First-principles data

Q: What does r²SCAN give for an O atom (bonded to 2 In, 1 Ga and 1 Zn; 3.98 Å from the defect) at interstitial H (charge -1; as H on metal; nearest metals In at 1.8 Å, In at 1.9 Å, In at 2.6 Å, Zn at 3.2 Å and In at 3.6 Å) in amorphous InGaZnO<sub>4</sub> quenched at 270 K/ps (remark: not checked against measurements; a learned potential made the glass; usually not the lowest form at this charge; without the cell's charged background, about 0.2 eV higher per unit of positive charge; with the core hole its sign may differ)?
A: The O 1s binding energy shift without final-state effects, relative to the O average in the defect-free film is 0.89 eV and the defect-induced initial-state shift in the O 1s binding energy of the same atom is -0.03 eV.